When B3N2P (space group I-4m2) (+2% biaxial strain in the (100) plane, other dimensions held) is calculated with DFT-PBEsol, the computed lowest direct band-gap energy E$_{dir}$ is 1.397 eV.